First-principles data

According to BEEF-vdW on rev-vdW-DF2 geometries, an ordered monolayer of the silanetriol C12H12O3Si (O-H* + R-Si(OH)3 → O-Si(OH)2R* + H2O, R = biphenyl-4-yl) on 4H-SiC(0001), with one OH on each top Si atom (4.88 molecules per nm², 2 per cell) (remark: this kind of calculation missed its lab check; on the hexagonally stacked one of this polytype's two terraces; such changes were mostly too negative; the silanes aren't cross-linked; the uncoated slab has two close forms, which differ in work function; a packing that reacted further is lower, so the layer may not last) has a work function shift relative to the uncoated surface, from the vacuum potential step in the absence of band bending of -0.58 eV.